formula, space group, system, method, remark, result
VHf4C5, -, "(001)-cut slab, about 11 Å thick ({100} on the underlying cubic axes)", HSE06, -, work function 3.97 eV
RhCo3Pt2, P-3m1, -, PET-OMat-S (machine-learned potential), -, elastic constant C44 81.45 GPa; Poisson's ratio (Hill average) 0.256; longitudinal speed of sound in a polycrystal 4.718 km/s; transverse speed of sound in a polycrystal 2.703 km/s; elastic Debye temperature 377.0 K
SnGeSSe3, "P3m1, no. 156", "Sb(Ge) defect (next to 6 Se), 1 in 6", LDA, doubtful, net spin moment of the cell 0.028 μB; largest spin moment on one atom 0.003 μB
B19 PdTi, "Pmma, no. 51", "Hf(Ti) defect, 1 in 16", r2SCAN+SOC, -, density of states within about 0.4 eV of the Fermi level 1.045 states/eV per atom